Calculated properties

## amorphous InGaZnO4, In atom (neighbours O at 2.12, 2.17, 2.19, 2.31 and 2.63 Å; H at 1.78 Å; nearest metal Zn at 3.08 Å; 1.78 Å from the defect) at an O vacancy holding one H (charge +1; as H on metal; the missing O was bonded to 1 In, 1 Ga and 1 Zn; nearest metals In at 1.9 Å, Ga at 2.3 Å, Zn at 2.4 Å, In at 2.8 Å and In at 3.4 Å)
r2SCAN ΔSCF results
remark: not checked against measurements; a learned potential made the glass; without the cell's charged background, about 0.2 eV higher per unit of positive charge
core-level In 3d binding-energy shift (relative to its element's mean in the defect-free film): -0.05 eV

## (101) surface of α-cristobalite SiO2 with 4.9 fluorine atoms per square nanometer, etch step (*O)3SiF + HCl(g) → (*O)2SiClF + *OH (HCl breaking the Si-O back bond), 1.63 nm² surface cell
r2SCAN+rVV10 results
zero-point correction to the activation barrier (from the adsorbed state): 0.03 eV
zero-point correction to the transition-state energy (relative to the separated reactants): 0.05 eV
zero-point correction to the adsorption energy before reaction: 0.02 eV
zero-point correction to the reaction energy (from the separated reactants to the product): 0.12 eV

## the reaction Ru(PF3)5* → Ru(PF3)4* + PF3* on Ru(0001)
optB88-vdW//rev-vdW-DF2 results
remark: this method puts whole depositions too far uphill
reaction energy (each species adsorbed separately): -2.67 eV

## mono-H-terminated Si(100)-(2×1) (one H bonded to each dimer atom), etch step F2(g) → F (on a further Si and a further Si) + F (on the site's own Si), with the surface's Si-Si parted (the first reaction of F2 near the Si-Si back bond of (*Si)2SiF2; once the site has reacted with 1 HF), 1.18 nm² surface cell
HSE06-D3(BJ)//r2SCAN+rVV10 results
remark: not checked against measurements
reaction energy (from the separated reactants to the product): -5.59 eV